| Compound | Case | Functional | Remark | Result |
|---|---|---|---|---|
| pristine Mo(110) | O atom (bonded to H and Si, and to Mo of the surface) of intact adsorbed SiMe3(OH), surface coverage 0.89 nm⁻² | RPBE ΔSCF on r²SCAN+rVV10 geometries | its lab check passed, but had no case like this | O 1s core-level binding energy (CLBE, Fermi-level reference, aligned to one measured peak) 532.71 eV |
| InN(0001):H | reaction Ga(CH3)3(g) + H* → Ga(CH3)2* + CH4(g) (exchange with a surface group; the molecule's C atom bonds to the surface group's H atom, and the rest of the molecule stays on the surface) at a surface In atom, 75% H coverage of the top-layer atoms, lateral cell area 1.30 nm² | r²SCAN+rVV10 | not checked against measurements | pre-reaction adsorption energy, negative when bound -1.06 eV; reaction energy from separated reactants to separated products -1.62 eV; reaction energy to the adsorbed product state, referenced to the separated reactants, before desorption -1.74 eV; product desorption energy 0.12 eV |
| fivefold site on the (01-12) surface of GaF3 | reaction Ga* + 3 F* + Hacnac(g) → Ga vacancy + GaF2(acnac)(g) + HF(g) (acnac = 4-iminopent-2-en-2-olate) at a top Ga atom (originally bonded to 5 F), lateral cell area of 2.01 nm² | ωB97M-V//r²SCAN+rVV10 | r2SCAN+rVV10 missed its lab check on which materials etch | overall reaction energy per removed atom 3.39 eV |
| amorphous 3:1:1 indium-gallium-zinc oxide | In atom (bonded to 5 O at 2.03 to 2.35 Å) (the higher in coupling of 2 such), quenched structure 7, no defects | HSE06 on r²SCAN geometries | such values missed their lab check, which had only other elements; a learned potential made the glass | ¹¹⁵In nuclear quadrupole coupling constant (C_Q) 290 MHz |